DFT results

At the r²SCAN+D4 level, Hg3Te2Br2 (space group I213) shows a crystal density of 7.53 g/cm³ and a signed distance to the hull of all other phases (positive above) of -52 meV/atom. When Hg3Te2Br2 (I213) is measured, the density is 7.59 g/cm³ (cubic, calculated from X-ray cell).